DFT results

According to r2SCAN+U, FeTi4(PO4)6 (P-1) (at 600 K) has a κ_lat of 1.7 W/(m·K), a kL (no isotope scattering) of 1.7 W/(m·K), a lattice thermal conductivity at a grain size of 100 nm of 1.6 W/(m·K), a lattice thermal diffusivity of 0.60 mm²/s, a CV/V of 2.83 MJ/(m³ K) and a Cv-weighted anharmonic phonon linewidth as % of frequency of 7.1. At the r2SCAN level, PbFCl-type LaSF (calculated at 600 K) shows a κ_lat of 2.3 W/(m·K), a kL (no isotope scattering) of 2.3 W/(m·K), a lattice thermal conductivity at a grain size of 100 nm of 2.0 W/(m·K), a lattice thermal diffusivity of 1.1 mm²/s, a CV/V of 2.12 MJ/(m³ K) and a Cv-weighted anharmonic phonon linewidth as % of frequency of 4.6. At the r2SCAN+rVV10 level, SrCa2Bi2 (P-3m1) (calculated at 600 K) shows a κ_lat of 1.2 W/(m·K), a kL (no isotope scattering) of 1.2 W/(m·K), a lattice thermal conductivity at a grain size of 100 nm of 0.91 W/(m·K), a lattice thermal diffusivity of 1.1 mm²/s, a CV/V of 1.09 MJ/(m³ K) and a Cv-weighted anharmonic phonon linewidth as % of frequency of 3.9. At the r2SCAN+rVV10 level, Ba2ScInS5 (Cmc21) (at 600 K) shows a κ_lat of 1.1 W/(m·K), a kL (no isotope scattering) of 1.1 W/(m·K), a lattice thermal conductivity at a grain size of 100 nm of 0.95 W/(m·K), a lattice thermal diffusivity of 0.71 mm²/s, a CV/V of 1.59 MJ/(m³ K) and a Cv-weighted anharmonic phonon linewidth as % of frequency of 4.8. According to r2SCAN+U, MnSn2O6 (P42/mnm) (at 600 K) has a κ_lat of 13 W/(m·K), a kL (no isotope scattering) of 13 W/(m·K), a lattice thermal conductivity at a grain size of 100 nm of 8.3 W/(m·K), a lattice thermal diffusivity of 3.8 mm²/s, a CV/V of 3.40 MJ/(m³ K) and a Cv-weighted anharmonic phonon linewidth as % of frequency of 1.9. According to r2SCAN+rVV10, AgZnInSe3 (Cm) (at 300 K) has a κ_lat of 1.4 W/(m·K), a kL (no isotope scattering) of 1.4 W/(m·K), a lattice thermal conductivity at a grain size of 100 nm of 1.0 W/(m·K), a lattice thermal diffusivity of 0.91 mm²/s, a CV/V of 1.54 MJ/(m³ K) and a Cv-weighted anharmonic phonon linewidth as % of frequency of 4.6. At the r2SCAN level, CaTi4(AsO4)6 (R-3) (calculated at 300 K) shows a κph ∥ a of 1.6 W/(m·K), a κL along b of 1.6 W/(m·K) and a κL along c of 1.8 W/(m·K). At the r2SCAN level, FeTh2Se5 (C2/c) (at 600 K) shows a κ_lat of 0.74 W/(m·K), a kL (no isotope scattering) of 0.74 W/(m·K), a lattice thermal conductivity at a grain size of 100 nm of 0.67 W/(m·K), a lattice thermal diffusivity of 0.45 mm²/s, a CV/V of 1.66 MJ/(m³ K) and a Cv-weighted anharmonic phonon linewidth as % of frequency of 6.3. At the r2SCAN level, Ba7Pt(BO3)6 (R-3) (at 600 K) shows a κph ∥ a of 0.89 W/(m·K), a κL along b of 0.89 W/(m·K) and a κL along c of 1.0 W/(m·K). According to r2SCAN+U, FeV(PO4)2F2 (P-1) (calculated at 300 K) has a κ_lat of 5.9 W/(m·K), a kL (no isotope scattering) of 5.9 W/(m·K), a lattice thermal conductivity at a grain size of 100 nm of 4.4 W/(m·K), a lattice thermal diffusivity of 2.4 mm²/s, a CV/V of 2.41 MJ/(m³ K) and a Cv-weighted anharmonic phonon linewidth as % of frequency of 2.0. According to r2SCAN+rVV10, Cu2CdGeTe3S (Cm) (calculated at 300 K) has a κph ∥ a of 4.3 W/(m·K), a κL along b of 4.0 W/(m·K) and a κL along c of 3.8 W/(m·K). According to r2SCAN, Sr2Cu2TeO6Br2 (P2_1/c) (calculated at 300 K) has a κ_lat of 1.4 W/(m·K), a kL (no isotope scattering) of 1.4 W/(m·K), a lattice thermal conductivity at a grain size of 100 nm of 1.1 W/(m·K), a lattice thermal diffusivity of 0.70 mm²/s, a CV/V of 1.92 MJ/(m³ K) and a Cv-weighted anharmonic phonon linewidth as % of frequency of 3.1. According to r2SCAN+rVV10, BaTbAgTe3 (Cmcm) (calculated at 300 K) has a κ_lat of 1.4 W/(m·K), a kL (no isotope scattering) of 1.4 W/(m·K), a lattice thermal conductivity at a grain size of 100 nm of 1.0 W/(m·K), a lattice thermal diffusivity of 1.1 mm²/s, a CV/V of 1.27 MJ/(m³ K) and a Cv-weighted anharmonic phonon linewidth as % of frequency of 2.2. According to r2SCAN, V4Al23 (P63/mmc) (at 300 K) (remark: metallic, and in good metals electrons carry most of the heat; the lattice part leaves out scattering by electrons, so may be too high) has a κ_lat of 3.8 W/(m·K), a kL (no isotope scattering) of 3.8 W/(m·K), a lattice thermal conductivity at a grain size of 100 nm of 2.9 W/(m·K), a lattice thermal diffusivity of 1.7 mm²/s, a CV/V of 2.31 MJ/(m³ K) and a Cv-weighted anharmonic phonon linewidth as % of frequency of 1.2. At the r2SCAN level, InSbO4 (Cmmm) (calculated at 600 K) shows a κ_lat of 15 W/(m·K), a kL (no isotope scattering) of 15 W/(m·K), a lattice thermal conductivity at a grain size of 100 nm of 10 W/(m·K), a lattice thermal diffusivity of 4.7 mm²/s, a CV/V of 3.09 MJ/(m³ K) and a Cv-weighted anharmonic phonon linewidth as % of frequency of 2.3. At the r2SCAN level, ErCuS2 (Pnma) (calculated at 300 K) shows a κph ∥ a of 2.0 W/(m·K), a κL along b of 2.6 W/(m·K) and a κL along c of 1.8 W/(m·K). According to r2SCAN, K2ThTeO6 (Fm-3m) (calculated at 600 K) has a κ_lat of 2.9 W/(m·K), a kL (no isotope scattering) of 2.9 W/(m·K), a lattice thermal conductivity at a grain size of 100 nm of 2.5 W/(m·K), a lattice thermal diffusivity of 1.1 mm²/s, a CV/V of 2.60 MJ/(m³ K) and a Cv-weighted anharmonic phonon linewidth as % of frequency of 4.7. At the r2SCAN level, Cu3PSe2S2 (Pmn2_1) (calculated at 300 K) shows a κ_lat of 2.6 W/(m·K), a kL (no isotope scattering) of 2.6 W/(m·K), a lattice thermal conductivity at a grain size of 100 nm of 1.4 W/(m·K), a lattice thermal diffusivity of 1.3 mm²/s, a CV/V of 2.02 MJ/(m³ K) and a Cv-weighted anharmonic phonon linewidth as % of frequency of 3.5. At the r2SCAN level, CuAu-ordered Ga2AsP (calculated at 300 K) shows a κph ∥ a of 48 W/(m·K), a κL along b of 48 W/(m·K) and a κL along c of 40 W/(m·K). In the lab, GaP0.5As0.5 (alloy, F-43m) shows a thermal conductivity of 0.14 W/(cm K) (polycrystal, 273 K, Te-, Se- or Si-doped, n = 2-4e18 cm-3). According to r2SCAN+rVV10, Cs2CeCl6 (P-3m1) (at 300 K) has a κph ∥ a of 0.56 W/(m·K), a κL along b of 0.56 W/(m·K) and a κL along c of 0.43 W/(m·K). At the r2SCAN level, AlB12C2 (Cm) (calculated at 300 K) shows a κph ∥ a of 40 W/(m·K), a κL along b of 45 W/(m·K) and a κL along c of 38 W/(m·K). According to r2SCAN, Y3AuO6 (P-1) (calculated at 600 K) has a κph ∥ a of 4.7 W/(m·K), a κL along b of 5.1 W/(m·K) and a κL along c of 3.7 W/(m·K). According to r2SCAN, Sr-hardystonite (Sr2ZnSi2O7) (calculated at 300 K) has a κ_lat of 2.4 W/(m·K), a kL (no isotope scattering) of 2.4 W/(m·K), a lattice thermal conductivity at a grain size of 100 nm of 1.7 W/(m·K), a lattice thermal diffusivity of 1.1 mm²/s, a CV/V of 2.14 MJ/(m³ K) and a Cv-weighted anharmonic phonon linewidth as % of frequency of 3.3. At the r2SCAN level, MgBeSi2P4 (I-4) (calculated at 600 K) shows a κ_lat of 15 W/(m·K), a kL (no isotope scattering) of 15 W/(m·K), a lattice thermal conductivity at a grain size of 100 nm of 8.6 W/(m·K), a lattice thermal diffusivity of 7.3 mm²/s, a CV/V of 2.08 MJ/(m³ K) and a Cv-weighted anharmonic phonon linewidth as % of frequency of 1.1. According to r2SCAN+U, NaLiNi(PO4)F (P21/c) (at 600 K) has a κph ∥ a of 1.4 W/(m·K), a κL along b of 1.6 W/(m·K) and a κL along c of 1.6 W/(m·K). At the r2SCAN level, CuAlSiSe4 (I-4) (calculated at 300 K) shows a κph ∥ a of 5.5 W/(m·K), a κL along b of 5.5 W/(m·K) and a κL along c of 7.2 W/(m·K). At the r2SCAN level, MgPdO3 (R3c) (calculated at 600 K) shows a κ_lat of 16 W/(m·K), a kL (no isotope scattering) of 16 W/(m·K), a lattice thermal conductivity at a grain size of 100 nm of 9.9 W/(m·K), a lattice thermal diffusivity of 4.2 mm²/s, a CV/V of 3.67 MJ/(m³ K) and a Cv-weighted anharmonic phonon linewidth as % of frequency of 1.3. According to r2SCAN+rVV10, Ba3MnUS6 (R-3c) (at 300 K) has a κ_lat of 2.0 W/(m·K), a kL (no isotope scattering) of 2.0 W/(m·K), a lattice thermal conductivity at a grain size of 100 nm of 1.4 W/(m·K), a lattice thermal diffusivity of 1.3 mm²/s, a CV/V of 1.51 MJ/(m³ K) and a Cv-weighted anharmonic phonon linewidth as % of frequency of 2.8. According to r2SCAN, Ca5Ga2N4 (Cmce) (calculated at 600 K) (remark: metallic, and in good metals electrons carry most of the heat; the lattice part leaves out scattering by electrons, so may be too high) has a κph ∥ a of 2.6 W/(m·K), a κL along b of 2.7 W/(m·K) and a κL along c of 2.1 W/(m·K). At the r2SCAN+U level, Ni2FeRhO6 (R3) (calculated at 600 K) shows a κph ∥ a of 6.1 W/(m·K), a κL along b of 6.1 W/(m·K) and a κL along c of 6.0 W/(m·K). At the r2SCAN level, Lu3AlO6 (Cmc21) (at 600 K) shows a κ_lat of 2.8 W/(m·K), a kL (no isotope scattering) of 2.8 W/(m·K), a lattice thermal conductivity at a grain size of 100 nm of 2.3 W/(m·K), a lattice thermal diffusivity of 0.90 mm²/s, a CV/V of 3.11 MJ/(m³ K) and a Cv-weighted anharmonic phonon linewidth as % of frequency of 4.0. According to r2SCAN+rVV10, BiIn2Se4 (P4/nnc) (calculated at 600 K) has a κph ∥ a of 0.75 W/(m·K), a κL along b of 0.75 W/(m·K) and a κL along c of 1.3 W/(m·K).